Simulation summary

HISS gives V_O with added F near the a-SiO$_{2}$/a-InGaZnO$_{4}$ interface (model 2) (1.7 Å into the amorphous SiO2 from interface 1) (remark: one site in one model; shallow levels aren't counted; a nearby site is lower; a lower state of another sort isn't counted; includes a wider rearrangement of the stack) a stable charge state at the VBM of amorphous InGaZnO$_{4}$ of 1 e and an equilibrium defect charge in the n-type limit, E$_{F}$ = E$_{C}$ of amorphous InGaZnO$_{4}$ of -1 e.

r²SCAN predicts that an O vacancy decorated with NH near the interface of amorphous Al$_{2}$O$_{3}$ on amorphous InGaZnO$_{4}$ (0.7 Å into the amorphous InGaZnO4 from interface 2) (remark: one site in one model; shallow levels aren't counted; the passivant doesn't stay bonded at the defect; includes a wider rearrangement of the stack) has a stable charge state at the VBM of amorphous InGaZnO$_{4}$ of 2 e and an equilibrium defect charge in the n-type limit, E$_{F}$ = E$_{C}$ of amorphous InGaZnO$_{4}$ of 0.00 e.